First-principles data

1. In7Si [Pm]: DFT-r2SCAN net spin moment 0.00 μB/atom
2. Ti4O3N2 [C2/m]: DFT-r2SCAN mass per unit volume 5.07 g/cm^3, E_hull (compound itself excluded from the hull) 94 meV/atom, E_coh 6.62 eV/atom, D(EF) 0.42 per eV per atom
3. Hf2WO7 [P-1]: r2SCAN+rVV10 volume per atom 12.2 Å³ per atom
4. YScVN3 [P3m1]: DFT-r2SCAN ΔEf -1.70 eV/atom